DFT results

C5H5 overlayer on Al-terminated Ni2Al3(10-11), cell cross-section 1.93 nm^2; optB88-vdW//rev-vdW-DF2 (remark: not checked against measurements); mean formation energy per adsorbate (3.6 per nm², against CH4(g) and H2(g)) 4.87 eV; mean formation energy per adsorbate (4.1 per nm², against CH4(g) and H2(g)) 5.07 eV; mean formation energy per adsorbate (5.2 per nm², against CH4(g) and H2(g)) 5.47 eV